DFT results

Within PBEsol (partly with r2SCAN force constants) + T-matrix and Boltzmann transport, B replacing P (BP) in cubic gallium phosphide ([defect] = 1×10²⁰ cm⁻³, q = -2, ignoring scattering from mobile carriers) (remark: the same calculation in r2SCAN missed its lab check on dopants that give free carriers; the defect's scattering is probably a little low) is found to have a phononic thermal conductivity k_ph at 200 K of 114 W m⁻¹ K⁻¹, a phononic thermal conductivity k_ph at 400 K of 52.9 W m⁻¹ K⁻¹ and a phononic thermal conductivity k_ph at 600 K of 33.0 W m⁻¹ K⁻¹.
An oxygen divacancy (VO–VO) in cubic scandium oxide in Ia-3 (charge 0, atom: Sc with 4 O at 2.12 Å, 2.1 Å from the defect) was studied in r²SCAN (remark: leaves out electrons in basins with no nucleus), where its ground-state Bader charge of Sc equals 1.56 e and its Bader charge difference Δq of Sc (defective minus pristine crystal) equals -0.51 e.
Within GGA-PBEsol, InCu2Lu2 in P4/mbm (r2SCAN-optimized geometry) is found to have a ρλ along the a axis at constant λ of 16.1 ×10⁻¹⁶ Ω m², a ρλ along the c axis at constant λ of 8.28 ×10⁻¹⁶ Ω m² and a constant-mean-free-path ρλ (harmonic mean over the three principal axes) of 12.3 ×10⁻¹⁶ Ω m².
Within HSE06, C on Al's site next to F on O's site in alpha-Al2O3 in R-3c (in its lowest form at each charge) (remark: the supercell may bias an open shell's anisotropy; a charge isn't stable at this strain; not checked against measurements) is found to have a (+1/0) charge transition level above the VBM at +2% biaxial strain in the (001) plane of 4.400 eV.
polar o-ZrO2 co-doped with cation-site V (12.5%) and anion-site N (6.25%) (0 GPa, Zr28V4O60N4 quasirandom supercell, single configuration) was studied in r2SCAN+rVV10 (remark: not checked against measurements; the polar phase is strongly distorted; a more distorted form of the stress-free polar phase is lower), where its cell length a equals 5.316 Å, its cell parameter b equals 5.033 Å and its c equals 5.073 Å.
SiMe3(NHSiMe3) adsorbed on amorphous Si2N2O with 1.7 NH2, 3.4 OH and 3.4 NH per nm² (molecular adsorption, coverage 0.85 nm⁻²) was studied in r2SCAN+rVV10 (remark: one small patch, and a learned potential made the glass; the surface is metastable, as it has a lower form), where its deformation energy of the surface equals 0.03 eV, its adsorbate strain energy (distortion/interaction analysis) equals 0.03 eV, its interaction energy of the deformed adsorbate and surface equals -0.92 eV and its nonlocal dispersion component of E_ads equals -0.50 eV.
the CO adsorbate layer on the mixed Ni–Si termination of NiSi(010) (axis convention b < a < c) (surface cell area 1.16 nm²) was studied in r2SCAN+rVV10//rev-vdW-DF2 (remark: not checked against measurements), where its average adsorption energy per adsorbate at a coverage of 0.9 nm⁻² (negative if bound) equals -1.35 eV, its average adsorption energy per adsorbate at a coverage of 3.5 nm⁻² (negative if bound) equals -1.39 eV, its average adsorption energy per adsorbate at a coverage of 5.2 nm⁻² (negative if bound) equals -1.34 eV, its average adsorption energy per adsorbate at a coverage of 6.9 nm⁻² (negative if bound) equals -1.36 eV, its average adsorption energy per adsorbate at a coverage of 8.7 nm⁻² (negative if bound) equals -1.29 eV and its average adsorption energy per adsorbate at a coverage of 10.4 nm⁻² (negative if bound) equals -1.20 eV.
Within rev-vdW-DF2, the dissociation of adsorbed SiH2CH2CHCH2 into adsorbed SiHCH2CHCH2 and H on the Co/Si-terminated CoSi(100) surface (remark: this method missed its lab check; the top lies below the separated reactants or products) is found to have an energy barrier for the surface reaction from the adsorbed initial state of 0.20 eV.
The O–F complex (O_i–F_C) in 4H-silicon carbide in P63mc (4H polytype, charge 0, spin 1/2, on the quasi-cubic site of C, about Cs symmetry, nucleus: F with 2 Si at 1.77 Å, part of the defect, 1.77 Å from the atom with the most spin) was studied in HSE06 (remark: probably depends on the cell's size; in a test radical the isotropic part was over 25% off the all-electron value), where its ¹⁹F isotropic hyperfine interaction A_iso equals 564 MHz and its ¹⁹F axial hyperfine parameter (A∥ − a_iso)/2 equals 10.9 MHz.
Within HSE06, Co replacing Ga (CoGa) in beta-gallium oxide in C2/m (minimum-energy configuration at every charge state) (remark: the spin is unsure; a doubtful electronic state; not checked against measurements) is found to have a formation energy change ΔE_form of the defect in charge state 0 for a -1.5% hydrostatic change in cell volume of -73 meV, a formation energy change ΔE_form of the defect in charge state 0 for a +1.5% hydrostatic change in cell volume of 60 meV, a ΔE_form (-2% biaxial strain, (001) plane, q = 0) of -147 meV, a ΔE_form (+2% biaxial strain, (001) plane, q = 0) of 116 meV, a ΔE^f (q = 0, σ ∥ [100], ε = -1%) of -17 meV and a ΔE^f (q = 0, σ ∥ [100], ε = +1%) of 9 meV.
An O atom (bonded to 4 In; 3.06 Å from the defect) at interstitial H (charge -1; as a hydroxyl; nearest metals In at 2.7 Å, In at 2.8 Å, In at 2.8 Å, In at 2.8 Å and In at 2.9 Å) in amorphous In-Zn oxide (In:Zn = 5:1) was studied in r²SCAN (remark: not checked against measurements; a learned potential made the glass; metals trap two of the electrons, and in HSE06 such forms are almost never as stable as charge +1; includes a lasting rearrangement of the glass; without the cell's charged background, about 0.2 eV higher per unit of positive charge; with the core hole its sign may differ), where its initial-state contribution to the O 1s binding energy shift from the average over O atoms in the defect-free film equals 0.39 eV and its ΔE_B(O 1s, initial state) with respect to the same site in the defect-free cell equals 0.14 eV.
Within HSE06 (relaxed in HSE06), (O2)_i in a-InZnO (In:Zn = 2:1) (at a site beside a void where it rests at charge 0 as a triplet O2 molecule, with O bonded to Zn at 2.18 Å, In at 2.62 Å, and O bonded to In at 2.59 Å, Fermi level at the conduction band minimum, against O2 gas) (remark: a learned potential made the glass; not checked against measurements, and a related check on crystals missed; without dispersion; one site in one model) is found to have a defect formation energy, q = 0 of 2.03 eV and a defect formation energy, q = -2 of 1.11 eV.